First-principles data

Ag2TeS3 [Cc]
functional: r2SCAN
r.m.s. amplitude of vibration of sulfur parallel to the a axis at 298 K: 0.136 Å
RMS atomic displacement (S, b axis, 298 K): 0.130 Å
√⟨u_c²⟩ of S at 298 K: 0.157 Å